crystalline Ni3Pt/ZrO2, with 4.5 interfacial O atoms per nm² by r2SCAN meta-GGA (remark: a learned potential made the glass; this method failed its lab check) -> effective work function 5.512 eV
ZrNI on MoSe2 by r²SCAN+rVV10 -> binding energy 15.91 meV/Å², spacing 3.673 Å, interface dipole -0.076 eV